Simulation summary

1. SnO in Pmn21: rev-vdW-DF2 relative total energy (Cmc21 phase taken as zero) -39.35 meV per atom